Computed values

crystal  symmetry  system  experiment  functional  remark  result
SnTiS₂Se₂  Pm  isolated sheet, 2 layers  -  BLYP  -  calculated VBM–CBM gap 0.00 eV
ordered PtGe₀.₅Si₀.₅  Pmc2₁  (010) face, 6.0 Å film  -  r²SCAN  doubtful  DOS near E_F (about ±0.2 eV) 0.506 states/eV per atom
CuAl₃  Pm-3m  -  -  r²SCAN  doubtful  mixing enthalpy (reference states: Cu and Al, both in space group Fm-3m) -35.39 meV per atom
Janus PtSSe  P3m1  sheet, 3 layers  -  LDA  doubtful  DOS near E_F (about ±0.2 eV) 0.159 states/eV per atom
H₄MgCdO₄  C2/m  -  -  SevenNet-0+D3(BJ) (machine-learned potential)  -  formation enthalpy -1.47 eV per atom
Fe2PBr  P4mm  sheet, 1 layer  -  LDA  doubtful  E_vac − E_F 4.36 eV
InYP₂  R-3m  -  -  PBE  doubtful  DOS near E_F (about ±0.2 eV) 0.076 states/eV per atom
Au  Im-3m  (110) face, 9.2 Å film  -  PW91+SOC  doubtful  DOS near E_F (about ±0.2 eV) 0.319 states/eV per atom
In2Al3P5  Imm2  -  -  HSE06@PBE  -  calculated lowest direct bandgap 2.356 eV
rocksalt TiN  -  -  formation enthalpy -1.76 eV/atom (NaCl type)  r²SCAN  doubtful: it includes the strain energy of another functional's geometry  formation enthalpy -1.92 eV per atom
MoSTe  P-3m1  neutral Te vacancy, under -0.8% of biaxial strain in the (0001) plane (on the ordered crystal's own axes), 24-atom cell  -  LDA  -  largest on-site spin moment 0.000 μ_B
zincblende InP  -  (110) face, 8.4 Å film  surface energy 0.86 J/m² (single crystal, (110) face, indentation bend fracture)  r²SCAN  -  surface energy γ 0.71 J m⁻²
SnZn₂GeO₆  R3  -  -  PBEsol  -  electron band mass 0.19 m0
C40 TaSi₂  -  (0001) face, 11.0 Å film  -  PBE  -  DOS near E_F (about ±0.2 eV) 0.736 states/eV per atom
InTl  Imma  (110) face, 11.3 Å film  -  PBE  doubtful  DOS near E_F (about ±0.2 eV) 0.549 states/eV per atom
LuRbOS  R3m  -  -  PBEsol  -  directionally averaged hole effective mass (harmonic mean) 0.536 m0
orthorhombic NiGe  Pnma  (010) face, 6.9 Å film  -  PW91  doubtful: it includes the strain energy of another functional's geometry  surface energy γ 1.40 J m⁻²
NiCoMn₂  P4/mmm  (110) face, 8.1 Å film  -  WC  doubtful: it includes the strain energy of another functional's geometry  surface energy γ 2.39 J m⁻²
ordered Sn₀.₂₅Si₀.₂₅Ge₀.₅  C2/m  (100) face, 13.7 Å film, hydrogen-capped  -  PET-MAD-S 1.6 (machine-learned potential)  -  γ (relative to bulk and molecular H₂) 0.328 J m⁻²
Al₃TiO₆  R3  -  -  PBEsol  -  density 4.117 g/cm^3; mean nearest-neighbour distance 1.880 Å; a 4.874 Å; cell parameter along the c axis 13.22 Å; Al–neighbour distance averaged over the 6 closest atoms 1.928 Å; Ti–neighbour distance averaged over the 6 closest atoms 2.042 Å
WTaN₂  Imm2  (100) face, 5.8 Å film  -  r²SCAN  -  E_vac − E_F 4.62 eV
Hf₃Ge₃N₈  Imm2  neutral point defect Va_N (next to 3 Ge and 1 Hf), 28-atom cell  -  r²SCAN  -  calculated electronic gap between occupied and empty levels 0.000 eV
GeSi₁₁  P3m1  point defect Co_Si (site 3 of 11), 1 in 33  -  LDA  doubtful: the moment doesn't fit the electron count, so bands are partly filled on this k-mesh  total spin moment per cell 0.812 μ_B; largest on-site spin moment 0.303 μ_B
NiZrSi₂  Pmn2₁  (010) face, 17.2 Å film  -  PBE  -  mean nearest-neighbour distance 2.447 Å; extent of the slab's atomic coordinates along the surface normal 15.28 Å; smallest interatomic separation 2.321 Å